An inhibitor layer of aniline (bound by aniline → C6H6N* + H*) on clean C54-TiSi2(001) (A = 1.57 nm², θ = 0.6 molecules nm⁻²) was studied in r2SCAN+rVV10 (remark: the slab has a lower form), where its mean surface-adsorbate N-Ti bond length equals 2.04 Å, its mean Bader charge summed over the atoms of a molecule's largest adsorbed fragment equals -0.61 e and its Δμ per cell vs. the uninhibited surface (positive for positive end outward) equals 0.10 e Å.